Calculated properties

monoclinic HfO2 [P21/c], interstitial Ni, charge +1, spin 1/2, about Ci symmetry, nucleus: Hf with 7 O at 2.05 to 2.22 Å, 2.93 Å from the atom with the most spin, mean of 2 alike
functional: HSE06 hybrid DFT
remark: hardly checked against measurements for such a metal; the isotropic part lacks core polarization
¹⁷⁷Hf isotropic hyperfine parameter a_iso: -1.66 MHz
axial hyperfine constant b of hafnium-177 with A∥ = a + 2b: -0.05 MHz

O(2×1)/Mo(110) with threefold-hollow adsorption at θ_O = 0.5, C atom (in C5H7O2; bonded to O and 2 C; one of 2 alike) of reacted acetylacetone (enol) (split into C5H7O2 (on Mo) and H (on Mo)), adsorbate coverage of 0.89 per nm²
functional: r2SCAN ΔSCF on r2SCAN+rVV10 geometries
remark: not checked against measurements; other products may be lower
core-level C 1s binding-energy shift (relative to C bonded to O and 2 C in gaseous Hacac, 1.25, 1.43 and 1.50 Å from its heavy neighbours, after adding the adsorbate-free surface's work function): -2.36 eV
initial-state part of the C 1s shift (relative to C bonded to O and 2 C in gaseous Hacac, 1.25, 1.43 and 1.50 Å from its heavy neighbours, after adding the adsorbate-free surface's work function): 1.87 eV
final-state (screening) part of the C 1s shift (relative to C bonded to O and 2 C in gaseous Hacac, 1.25, 1.43 and 1.50 Å from its heavy neighbours, after adding the adsorbate-free surface's work function): -4.23 eV

an isolated pair of neutral Tc and Lu atoms, lowest electronic state found, relative to the separate atoms
functional: scalar-relativistic r2SCAN
remark: not checked against measurements
interaction energy at a separation of 0.35 Å: 10210.9 eV
interaction energy at a separation of 0.4 Å: 6983.7 eV
interaction energy at a separation of 0.45 Å: 4889.3 eV
interaction energy at a separation of 0.5 Å: 3431.4 eV
interaction energy at a separation of 0.6 Å: 1790.3 eV
interaction energy at a separation of 0.7 Å: 1009.1 eV

HF-induced Si–N bond scission at the Si(OH)₂-NH unit of the silicon nitride model ring Si(OH)₂NH(SiH₂NH) in water, explicit solvation by 3 extra waters, 1 molar etchant, direct channel, not via an adduct
functional: r2SCAN-D4/SMD//B3LYP-D4
remark: this method missed its lab check
reactant-complex free energy at 25 °C, referenced to the free reactants: -0.4 kJ/mol
relative free energy of the TS (Si-F formation and Si-N cleavage, separated reactants = 0, 25 °C): 18.3 kJ/mol
G_rel of the product complex (25 °C, reference: infinitely separated reactants): -114.3 kJ/mol

the reaction star-C4* → CCC* + C* on Si-terminated NbSi2(10-12), star-C4: three bare carbon atoms around a fourth
functional: RPBE//rev-vdW-DF2
remark: the surface itself rearranges
activation energy from the adsorbed reactant: 0.92 eV

antipolar Pbca phase of Hf₀.₅Zr₀.₅O₂ with 6.25% Si substitution on the cation sublattice, lattice-matched to the polar phase's (001) plane under -3% biaxial strain, own minimum-energy orientation, cation disorder from a single Hf₁₅Zr₁₅Si₂O₆₄ SQS
functional: DFT-LDA
remark: not checked against measurements
film energy relative to the polar orthorhombic phase (Pca2_1) film: -32.9 meV per formula unit

gallium nitride [P6₃mc, hexagonal], periodically ordered alloy containing 1 Fe_Ga per 8 Ga lattice sites, wurtzite phase, neutral Ga₇FeN₈ cell with P3m1 symmetry, under uniaxial tensile stress in the [0001] direction
functional: r2SCAN meta-GGA
ε_trans along [21̄1̄0] at ε_axial = +13.9%: -1.6 %
ε_trans along [21̄1̄0] at ε_axial = +15%: -1.5 %
ε_trans along [21̄1̄0] at ε_axial = +15.6%: -1.5 %
ε_trans along [21̄1̄0] at ε_axial = +16.2%: -1.4 %
ε_trans along [21̄1̄0] at ε_axial = +17.5%: -1.2 %

polar o-phase (Pca21) Hf₀.₅Zr₀.₅O₂ (010) film with 4 layers of metal ions and vacuum on both sides, both faces modified, each with 2 × (2 F replacing one O) per 27 Å² cell, Hf and Zr occupying alternate planes, polar along c
functional: HSE06 on r2SCAN+rVV10 geometries
remark: this method missed its lab check; it may have no barrier to the lower form; only metastable; the k-mesh can miss a band edge
ionisation energy from the bulk band edge (face with the higher vacuum level): 10.89 eV
ionisation energy from the bulk band edge (face with the lower vacuum level): 8.64 eV

gas-phase reaction Ta(SiH3)Cl4 → Ta(SiH3)Cl3 + Cl
functional: a collision-limit estimate on PBE0-D3(BJ)
remark: not checked against measurements
log10 of an upper bound on the high-pressure rate constant in s⁻¹ at 200 °C: -24.4
log10 of an upper bound on the high-pressure rate constant in s⁻¹ at 300 °C: -17.3
log10 of an upper bound on the high-pressure rate constant in s⁻¹ at 400 °C: -12.2

Ir(111)-(2×2)-O (θ = 1/4, fcc sites), surface O atom (bonded to H, and to Si of the adsorbate; 1.7 Å above the adsorbate-free surface's top heavy atom) beside reacted SiH3(NiPr2) (split into C6H14NSi (on Ir and O), 2 × H (on Ir) and OH (with O from the slab, with no bond to the surface)), adsorbate coverage of 0.98 per nm²
functional: r2SCAN+rVV10
remark: other products may be lower
O-H bond distance: 0.97 angstrom
length of the O-Si bond to the adsorbed species: 1.64 angstrom

B3 aluminum phosphide, substitutional Ga on the Al site (Ga_{Al}), uncharged defects, concentration 1×10^20 cm^-3
functional: r2SCAN + T-matrix and Boltzmann transport
remark: this method missed its lab check
κL (300 K, boundary MFP 20 nm): 12.0 W/m·K
κL (300 K, boundary MFP 100 nm): 25.3 W/m·K
κL (300 K, boundary MFP 1000 nm): 43.5 W/m·K

one Pd atom on free-standing monolayer 1T-PtS2 with two S vacancies, one in each face and as close as they can be, where it lands, in a periodic sheet of 46 atoms
functional: r2SCAN+rVV10
HOMO energy relative to the vacuum level on the atom's side: -5.95 eV
E_LUMO vs. vacuum level on the side with the atom: -4.93 eV